DFT results

a mean-field microkinetic model on rev-vdW-DF2 (worse than guessing on published processes) run on thermal ALD of Ru on Ru(0001) from Ru(CH2CHCHCH2)(PhEt), then N2H4, doses: 10 Pa for 2 s then 100 Pa for 10 s, with 5 s purges, PhEt: ethylbenzene (remark: this model missed its lab check; the precursor already loosens a ligand as it lands; the model has no sink for the precursor's carbon, so any that stays limits growth; self-limited growth) finished: net growth per cycle (GPC) of Ru at 400 °C = 2.5 atoms/nm²